Task: estimate the dielectric-dependent PBE0 result for amorphous Hf0.8Al0.2O1.9 on monolayer MoTe2 (remark: a learned potential made the glass; this method failed its lab check).
Answer: calculated band-gap energy of the gate insulator 6.390 eV

Q: What does dielectric-dependent PBE0 give for amorphous Hf0.9La0.1O1.95 on Si3Ge (remark: a learned potential made the glass; this method failed its lab check)?
A: The calculated band-gap energy of the gate insulator is 6.077 eV.

Q: What does dielectric-dependent PBE0 give for amorphous Mg0.5Si0.5O1.29N0.14 on GaN (remark: a learned potential made the glass)?
A: The calculated band-gap energy of the gate insulator is 6.702 eV.

Task: estimate the dielectric-dependent PBE0 result for the gallium nitride/a-Ti$_{0.6}$Si$_{0.4}$O$_{1.45}$N$_{0.36}$ interface (remark: a learned potential made the glass).
Answer: calculated band-gap energy of the gate insulator 4.721 eV

Q: What does dielectric-dependent PBE0 give for the gallium nitride/a-GaLaO$_{3}$ interface (remark: a learned potential made the glass)?
A: The calculated band-gap energy of the gate insulator is 5.276 eV.

Task: estimate the dielectric-dependent PBE0 result for amorphous BaMgO2 on GaN (remark: a learned potential made the glass).
Answer: calculated band-gap energy of the gate insulator 4.690 eV

Task: estimate the dielectric-dependent PBE0 result for the gallium nitride/a-Sc$_{0.6}$Nb$_{0.4}$O$_{1.38}$N$_{0.35}$ interface (remark: a learned potential made the glass).
Answer: calculated band-gap energy of the gate insulator 4.114 eV

Q: What does dielectric-dependent PBE0 give for the gallium nitride/a-Lu$_{0.8}$Hf$_{0.2}$O$_{1.6}$ interface (remark: a learned potential made the glass)?
A: The calculated band-gap energy of the gate insulator is 5.814 eV.

Task: estimate the dielectric-dependent PBE0 result for amorphous In2O3 on monolayer MoS2 (remark: a learned potential made the glass; this method failed its lab check).
Answer: calculated band-gap energy of the gate insulator 2.353 eV

Q: What does dielectric-dependent PBE0 give for the ML molybdenum disulfide/a-Er$_{0.5}$Si$_{0.5}$O$_{1.27}$N$_{0.32}$ interface (remark: a learned potential made the glass; this method failed its lab check; 4f levels left out)?
A: The calculated band-gap energy of the gate insulator is 5.668 eV.

Q: What does dielectric-dependent PBE0 give for the InGaP$_{2}$/a-B$_{0.5}$Ga$_{0.5}$O$_{1.29}$N$_{0.14}$ interface (remark: a learned potential made the glass; this method failed its lab check)?
A: The calculated band-gap energy of the gate insulator is 6.318 eV.

Task: estimate the dielectric-dependent PBE0 result for amorphous Mg1O0.73N0.18 on 4H-SiC (remark: a learned potential made the glass).
Answer: calculated band-gap energy of the gate insulator 3.819 eV

Task: estimate the dielectric-dependent PBE0 result for the gallium phosphide/a-Nb$_{0.8}$Si$_{0.2}$O$_{2.4}$ interface (remark: a learned potential made the glass; this method failed its lab check).
Answer: calculated band-gap energy of the gate insulator 5.695 eV

Q: What does dielectric-dependent PBE0 give for the germanium/a-Ge$_{0.9}$Si$_{0.1}$O$_{2}$ interface (remark: a learned potential made the glass; this method failed its lab check)?
A: The calculated band-gap energy of the gate insulator is 7.262 eV.

Q: What does dielectric-dependent PBE0 give for the InGaAs$_{2}$/a-Be$_{0.7}$Hf$_{0.3}$O$_{1.3}$ interface (remark: a learned potential made the glass; this method failed its lab check)?
A: The calculated band-gap energy of the gate insulator is 7.111 eV.

Task: estimate the dielectric-dependent PBE0 result for the gallium arsenide/a-Al$_{0.6}$Si$_{0.4}$O$_{1.7}$ interface (remark: a learned potential made the glass; this method failed its lab check).
Answer: calculated band-gap energy of the gate insulator 8.140 eV